Computed values

DFT (PBEsol) gives ordered Ta₁.₅Nb₀.₅CN (P3m1, #156) a DOS within ~0.4 eV of EF of 0.575 states/eV per atom.

DFT (PBEsol) predicts that ordered Si₀.₅Sn₀.₅ (I2₁3, #199) has an atomic volume of 23 Å3/atom.

MACE-MPA-0 (machine-learned potential) predicts that InAgAu (I4mm, #107) has a min. optical phonon freq. at Γ (imag. as negative) of 79.26 1/cm.

r2SCAN+D3(BJ)-ATM gives SrCa3Ru2Ga2 (Cm) (remark: doubtful: it includes the strain energy of another functional's geometry) a formation enthalpy of -0.2 eV/atom.

DFT (PBEsol) gives Bi-site Pb (Pb(Bi)) in BiPd₄Pt (C2/m, #12) (on 1 of 6 sublattice sites) a DOS within ~0.4 eV of EF of 0.804 states/eV per atom.

DFT (r2SCAN) gives Y8Bi3SbTe4 (R-3m) a DOS within ~0.4 eV of EF of 0.409 states/eV per atom.

DFT (r2SCAN) gives GaIr₂YCa (Imm2, #44) a DOS within ~0.2 eV of EF of 0.519 states/eV per atom.

MACE-MPA-0 (machine-learned potential) predicts that a neutral Ni vacancy defect (Vac(Ni)) (next to 3 Ge and 3 Ni) in ordered SrNi₂Ge₀.₅Si₀.₅ (P3̄m1, #164) (32-site supercell, all Δμ = 0 relative to the elemental phases) has a ΔEf of 0.5 eV.

PET-MAD-S 1.6 (machine-learned potential) gives CuAg₄ (C2/c, #15) an atomic volume of 16 Å3/atom.

MACE-MPA-0 (machine-learned potential) gives PbZr₂Sr₂BaO₉ (P3m1, #156) an atomic volume of 15 Å3/atom.

hybrid DFT (HSE06) gives ordered In₀.₂₅Ga₀.₇₅P₀.₇₅As₀.₂₅ (R3m, #160) a calculated max. energy gap near EF of 1.171 eV and a calculated energy gap between occupied and unoccupied states of 1.171 eV.

DFT (PBEsol) gives a neutral C vacancy defect (Vac(C)) (site 1 of 4) in Ta₅Zr₃C₈ (C2/m, #12) (simulation box of 48 atoms) a DOS within ~0.4 eV of EF of 0.260 states/eV per atom.